First-principles data

Au5Ag3 (space group No. 139) | GGA-PBE (remark: doubtful: the k-mesh, or the interpolation on it, may be too coarse) | electronic density of states near the Fermi level (within about 0.2 eV) 0.287 states/eV per atom